Simulation summary

AlN (P63mc), wurtzite structure, under a constant hydrostatic tension of 2 GPa, in shear on (0001) along [1-100], other stresses relaxed, stress and strain counted from the hydrostatic state | r2SCAN | distance between the Al-N neighbours that the load stretches most (at 17.5% shear strain) 1.950 Å | distance between the Al-N neighbours that the load stretches most (at 21% shear strain) 1.962 Å | distance between the Al-N neighbours that the load stretches most (at 24.5% shear strain) 1.973 Å | distance between the Al-N neighbours that the load stretches most (at 28% shear strain) 1.978 Å | distance between the Al-N neighbours that the load stretches most (at 29.6% shear strain) 1.979 Å | distance between the Al-N neighbours that the load stretches most (at 31.5% shear strain) 1.979 Å